Computed values

The sulfur-magnesium pair (SC–MgSi) in 4H-silicon carbide (4H, q = +1, S = 1/2, C(k) and Si(k) sites, approximately C1 symmetry) was studied in PBEsol on HSE06 geometries, where its integrated spin density summed over all C sites equals 0.89 electrons, its integrated spin density summed over all Mg sites equals 0.04 electrons, its integrated spin density summed over all S sites equals 0.01 electrons and its integrated spin density summed over all Si sites equals 0.07 electrons.